Task: estimate the DFT-r2SCAN result for TbNiIn2 in Cmcm.
Answer: E<sub>form</sub> -0.54 eV/atom

Task: estimate the DFT-r2SCAN result for RhReSb2Te2 in P21.
Answer: E<sub>form</sub> -0.23 eV/atom

Task: estimate the DFT-r2SCAN result for monoclinic Ba<sub>2</sub>BiTaO<sub>6</sub>.
Answer: hole effective mass in the heaviest direction 0.49 m_0, separation ΔE between the top valence band and the next lower band at the hole band edge 1.69 eV, minimum CB to CB+1 separation ΔE<sub>min</sub> around the CBM 0.28 eV, minimum splitting between the top two valence bands near the VBM 1.44 eV, abs(E<sub>c</sub>↑ − E<sub>c</sub>↓) 0.00 eV and magnitude of the exchange splitting of the valence band edge 0.00 eV

Task: estimate the DFT-r2SCAN result for eta2-CuAl in C2/m.
Answer: calculated density 5.28 g/cm³, atomization energy per atom 3.94 eV/atom and total DOS at the Fermi energy 0.185 per eV per atom
Measurements on CuAl (C2/m) find a density of 5.31 g/cm³ (η).

Task: estimate the DFT-r2SCAN result for LiBaSn<sub>3</sub> in I-4m2.
Answer: calculated density 5.52 g/cm³, atomization energy per atom 3.18 eV/atom and total DOS at the Fermi energy 0.401 per eV per atom

Q: What does r²SCAN+rVV10 give for Rb<sub>2</sub>KGe<sub>3</sub>Cl<sub>9</sub> in P2<sub>1</sub>/m?
A: The E<sub>form</sub> is -1.56 eV/atom.

Q: What does a thermal average over PBEsol's bands (fitted to HSE06's, with spin-orbit coupling) give for KNbSe<sub>2</sub> in P6<sub>3</sub>/mmc?
A: The m*<sub>cond</sub> (electrons, HSE06 bands) is 0.708 m_0.

Task: estimate the DFT-r2SCAN result for dysprosium iridium boride (DyIr3B2) in P6/mmm.
Answer: electrical resistivity at 300 K 50.5 μΩ-cm